crystal  space group  theory  result
Ca1 Ga3 Pd1  I4mm  r2SCAN meta-GGA  nearest neighbours (Pd–Ga) 2.47 Å; nearest neighbours (Ca–Ga) 3.19 Å
Ir9 Sc1 Ti2  P4/mmm  r2SCAN meta-GGA  elastic constant (C11) 430 GPa; elastic constant (C12) 236 GPa; elastic constant (C13) 232 GPa; elastic constant (C33) 428 GPa; elastic constant (C44) 218 GPa; elastic constant (C66) 224 GPa
Mg2 Pt1 Sc1  F-43m  r2SCAN meta-GGA  formation energy -0.64 eV/atom
Ca1 Ce1 K2 O4  P2/m  r2SCAN meta-GGA  volume 16.6 Å³/atom